DFT-r2SCAN predicts that Ga4 O8 Si1 (space group C2/m, no. 12) (at a pressure of 1.5 GPa) has an a of 12.26 Å, a b of 2.946 Å, a c-axis lattice parameter of 9.312 Å, a theoretical density of 5.323 g/cc and a mean nearest-neighbor separation of 1.820 Å.
rev-vdW-DF2 gives C1 Pb1 Sn1 Te1 (space group R3m, no. 160) (uniaxial strain ε = +3% along [11-20]) an a of 3.488 Å, a c-axis lattice parameter of 28.09 Å, a theoretical density of 7.645 g/cc, a mean nearest-neighbor separation of 2.396 Å, a smallest first-neighbour distance of lead of 2.409 Å and a maximum first-shell bond length around lead of 2.409 Å.